Q: What does r2SCAN give for the Σ3 (111)[1-10] symmetric tilt grain boundary (coherent twin) in fcc Ir (remark: this method missed its lab check)?
A: The EGB is 0.236 J/m² and the excess volume per unit interface area is 0.00 Å.

Q: What does binary-encounter-Bethe (BEB) theory on Hartree-Fock orbitals with an ωB97M-V threshold give for gaseous RhCp(PF3) (name: (cyclopentadienyl)(trifluorophosphine)rhodium) (remark: not checked against measurements; Hartree-Fock's electronic state may differ from DFT's; a ground state's spin is unsure)?
A: The maximum total electron-impact ionization cross section is 20.9 Å² and the energy of the electron-impact ionisation cross-section maximum is 86 eV.

Task: estimate the r²SCAN+rVV10 result for a surface In atom (bonded to 4 O, and to Cl of the adsorbate; 1.1 Å below the adsorbate-free surface's top heavy atom) beside intact adsorbed GaCl3 on clean amorphous InGaZnO4 (surface coverage 0.86 nm⁻²) (remark: one small patch, and a learned potential made the glass; partly dissociated, with a bond stretched by over 18%).
Answer: shortest In–O bond length 1.96 Å, distance from In to its farthest bonded O neighbor 2.39 Å and r(In_surf–Cl_ads) 2.61 Å

Task: estimate the rev-vdW-DF2 result for one hafnium atom on free-standing monolayer 1H-TaS2 with one tantalum vacancy (remark: not checked against measurements; leaving the opening costs more).
Answer: cross-layer diffusion barrier from the global-minimum site 3.87 eV

Task: estimate the r²SCAN ΔSCF on r²SCAN+rVV10 geometries result for an N atom (in a molecule with no bond to the surface; bonded to 2 C and Hf; accepting an H bond from O; one of 4 alike) of intact adsorbed Hf(NEt2)4 on α-cristobalite SiO2(101) slab with single (Q3) silanols at a coverage of 4.9 nm⁻² (surface coverage 0.61 nm⁻²) (remark: its lab check passed, but had no case like this; at best metastable, as a reacted form is lower).
Answer: N 1s BE (vs. E_vac of the adsorbate-free surface, one-point calibration to experiment) 402.83 eV

Q: What does PBEsol give for polar orthorhombic (Pca21) ZrO2 with Ca on 3.12% of the cation sites and compensating vacancies on 1.56% of the O sites ((001) film at -3% biaxial strain, one quasi-random Zr31CaO63 cell, uniform polarization reversal with the polar and spacer layers swapping roles) (remark: the same calculation in r2SCAN+rVV10 missed its lab check; real films switch at far lower fields)?
A: The theoretical intrinsic coercivity from the steepest slope of the polarization-reversal path, forward is 10.3 MV/cm and the intrinsic switching field from the maximum slope of the energy path, backward is 7.2 MV/cm.

Q: What does r²SCAN on HSE06 geometries give for N_O-C_O in corundum (alumina) (charge 0, spin 1/2, about C1 symmetry, nucleus: N with 1 C at 1.54 Å and 3 Al at 1.84 to 1.95 Å, part of the defect, 1.54 Å from the atom with the most spin) (remark: in a test radical the isotropic part was over 25% off the all-electron value)?
A: The ¹⁴N isotropic hyperfine coupling constant is 5.09 MHz and the axial part b of the ¹⁴N hyperfine interaction (A∥ = a_iso + 2b) is 4.70 MHz.

Task: estimate the ωB97M-V//ωB97X-D3(BJ) result for the gas-phase reaction Hf(CH3)2Cp2 + SiH3OH → Hf(OSiH3)(CH3)Cp2 + CH4 (second reactant: a molecular model of a lone silanol, in its smallest model; surface modeled: silica) (remark: not checked against measurements).
Answer: activation enthalpy at 298 K relative to the separated reactants on the singlet surface 13.5 kJ mol⁻¹

Q: What does HSE06 give for Ca3Ni4Ga4 (I-43m) (DFT-r2SCAN optimised crystal structure)?
A: The specific Sharvin conductance, (001) plane is 0.308 ×10¹⁵ S/m², the specific Sharvin conductance, (110) plane is 0.328 ×10¹⁵ S/m² and the specific Sharvin conductance, (111) plane is 0.341 ×10¹⁵ S/m².

Q: What does optB88-vdW//r²SCAN+rVV10 give for the reaction InMe3 → InMe2* + Me* (InMe3 = trimethylindium) on amorphous HfO2 surface bearing 6.7 OH groups per nm² (simulation cell cross-section 1.19 nm²) (remark: not checked against measurements; one patch of a glass that a learned potential made)?
A: The reaction energy before product desorption, relative to the separated reactants is -0.88 eV.

Q: What does RPBE//rev-vdW-DF2 give for the surface reaction CCHCH(O)CCC_ads → CCCCHO_ads + CHC_ads over Mo(110) (remark: not checked against measurements)?
A: The ΔrE for separately adsorbed species is -1.08 eV.

Q: What does DD-PBE0 + transition-state theory with r²SCAN prefactors give for an O vacancy holding two H in amorphous In-Ga-Zn oxide (In:Ga:Zn = 2:1:1) (mean over sites) (remark: a learned potential made the glass; not checked against measurements; a larger cell would probably lower r2SCAN's barrier at some sites)?
A: The common logarithm of the lowest-barrier rate per second for two H on metal sites combining into H2, q = 0, 100 °C is -4.9, the common logarithm of the lowest-barrier rate per second for two H on metal sites combining into H2, q = 0, 250 °C is 0.4 and the common logarithm of the lowest-barrier rate per second for two H on metal sites combining into H2, q = 0, 400 °C is 3.3.

Task: estimate the ωB97M-V//ωB97X-D3(BJ) result for the gas-phase dissociation Hf(OMe)3⁺ → Hf(OMe)2 + OCH3⁺ (rearranged) (remark: not checked against measurements).
Answer: dissociation energy D_0 5.95 eV

Task: estimate the r²SCAN ΔSCF on r²SCAN+rVV10 geometries result for a C atom (in C2H5Zn; bonded to 3 H and C) of the adsorbed product of the step O-H* + ZnEt2 → O-ZnEt* + C2H6 on hydroxylated wurtzite ZnO(0001) surface with 5.6 OH per nm² in bridge sites (surface coverage 0.92 nm⁻²) (remark: not checked against measurements; the slab has an unscreened polarization field; the product may have lower forms).
Answer: core-level C 1s binding-energy shift (relative to C bonded to 3 H and C in gaseous ZnEt2) -2.16 eV, initial-state part of the C 1s shift (relative to C bonded to 3 H and C in gaseous ZnEt2) -0.86 eV and final-state (screening) part of the C 1s shift (relative to C bonded to 3 H and C in gaseous ZnEt2) -1.30 eV

Q: What does r2SCAN give for polar orthorhombic Hf0.5Zr0.5O2 (space group 29) with a cation-site Ce fraction of 12.5% (σ = 0, Hf14Zr14Ce4O64 SQS (one configuration), monodomain, direction 1 = longest axis, direction 3 = +P defined from the fluorite structure) (remark: not checked against measurements)?
A: The C11 is 340 GPa, the C22 is 385 GPa, the C33 is 381 GPa, the C23 is 134 GPa, the C13 is 110 GPa and the C12 is 137 GPa.

Task: estimate the RPBE//rev-vdW-DF2 result for the reaction Ru(cymene)(chd)(g) + 5/2 CH3OH(g) → Ru(s) + 8 C2H4(g) + 5/2 CO(g) (chd: 1,3-cyclohexadiene, cymene: p-cymene) (remark: this method missed its lab check, putting depositions too far uphill).
Answer: electronic contribution to the reaction energy 4.64 eV, reaction free energy at 200 °C with each gas at 1 bar -1.68 eV, reaction free energy at 300 °C with each gas at 1 bar -2.84 eV and reaction free energy at 400 °C with each gas at 1 bar -4.00 eV